Task: estimate the HSE06 on r²SCAN geometries result for an O atom (bonded to 1 In, 2 Ga and 1 Zn; 3.48 Å from the defect) at interstitial H (charge -1; as a hydroxyl; nearest metals Zn at 2.4 Å, Zn at 2.4 Å, Ga at 2.6 Å, In at 2.9 Å and In at 3.5 Å) in low-density a-InGaZnO4 (ρ = 5.24 g/cm³) (remark: such values missed their lab check; a learned potential made the glass; it may ionize in a larger cell; metals trap two of the electrons, and in HSE06 such forms are almost never as stable as charge +1).
Answer: C_Q(¹⁷O) -3.68 MHz